DFT results

At the DFT-PBE level, YGaF6 (yttrium gallium fluoride) in P-31c shows a volume of 15 Å³/atom.